DFT results

| compound | space group | theory | me* [m₀] |
|---|---|---|---|
| Bi₂GeSe₄ | R3̄m | HSE06 + spin-orbit coupling | 0.17 |
| Ba₃AlSe₄Cl | Pnma | r2SCAN+rVV10 | 0.93 |
| 6R-PbI₂ | R3̄m | r2SCAN+rVV10 | 0.40 |
| Ca3MgNb2O9 | P21/c | r2SCAN meta-GGA | 1.50 |
| Ba₄MnPu₃O₁₂ | Fmm2 | r2SCAN meta-GGA | 34.00 |
| K3NdTb2S6 | C2/m | r2SCAN+rVV10 | 0.56 |
| Cs2SrP2O7 | C2/c | r2SCAN meta-GGA | 0.47 |
| Rb₂Cd₂Te₂S | C2/m | r2SCAN+rVV10 | 0.28 |
| BiCuPtSe3 | P212121 | r2SCAN meta-GGA | 0.37 |
| LiTlCe₂Br₈ | P2/m | r2SCAN+U | 44.00 |
| NaSnICl₂ | P2₁/m | r2SCAN+rVV10 | 1.10 |
| Ag2As2O7 | C2/m | r2SCAN meta-GGA | 1.30 |
| Eu2SeI2 | R-3m | r2SCAN+rVV10 | 0.56 |
| β-GaS | P6₃/mmc | r2SCAN+rVV10 | 0.53 |
| NH₄F | P4̄3m | r2SCAN+rVV10 | 0.49 |
| HgCd₂NpO₆ | R3 | r2SCAN meta-GGA | 2.10 |
| Rb₃K₃FeBr₈ | C2/m | r2SCAN+U+rVV10 | 40.00 |
| SrBON | P2₁/c | r2SCAN meta-GGA | 0.65 |
| Tb₂TeSe₂ | Immm | r2SCAN+rVV10 | 0.39 |
| K₂TaH₇ | C2/c | r2SCAN meta-GGA | 1.50 |
| CuNBr | P2₁/c | r2SCAN+rVV10 | 1.10 |
| Ac2MnPuS6 | R-3 | r2SCAN meta-GGA | 5.70 |
| K₃Nd₂SbTe₆ | C2/m | r2SCAN+rVV10 | 1.40 |
| BaVO3 | C2221 | r2SCAN+U | 4.10 |